First-principles data

When gaseous Ta(tBu)Cl4 (name: (tert-butyl)tetrachlorotantalum) is calculated with binary-encounter-Bethe (BEB) theory on G0W0 levels//ωB97X-D3(BJ) (remark: not checked against measurements), the total ionisation cross section σ$_{ion}$ for 12 eV electrons is 0.536 Å², the total ionisation cross section σ$_{ion}$ for 15 eV electrons is 4.03 Å², the total ionisation cross section σ$_{ion}$ for 20 eV electrons is 11.4 Å², the total ionisation cross section σ$_{ion}$ for 30 eV electrons is 21.2 Å², the total ionisation cross section σ$_{ion}$ for 50 eV electrons is 28.7 Å² and the total ionisation cross section σ$_{ion}$ for 70 eV electrons is 29.9 Å².